PBEsol gives Ta2NbC3 (10-10) (P-3m1) (13.7 Å thick film) (remark: doubtful: it includes the strain energy of another functional's geometry) a surface energy of 3.61 J/m2.
vdW-DF2 gives the (001) surface of Sc2AlN3 (Immm) (9.2 Å film) a surface energy of 2.52 J/m2.
AM05 predicts that the (001) surface of CoNiSi2 (P21) (13.3 Å film) (remark: doubtful: it includes the strain energy of another functional's geometry) has a surface energy of 1.71 J/m2.
PET-OMAD-S (machine-learned potential) gives B1 InN (110) (8.3 Å thick film) a surface energy of 1.67 J/m2.
r²SCAN gives Ag4GeCS6 (010) (Cm) (5.9 Å thick film) (remark: doubtful: it includes the strain energy of another functional's geometry) a surface energy of 0.16 J/m2.
PET-OMat-S (machine-learned potential) predicts that the (110) surface of MoSi2-type FeAl2 (I4/mmm) (10.5 Å film) has a surface energy of 1.69 J/m2.
PBEsol predicts that AuPS4 (100) (I-4) (13.1 Å thick film) (remark: doubtful: it includes the strain energy of another functional's geometry) has a surface energy of -0.14 J/m2.
PET-OMat-S (machine-learned potential) predicts that the (11-20) surface of GaAlN2 (R3m) (4.7 Å film) has a surface energy of 2.06 J/m2.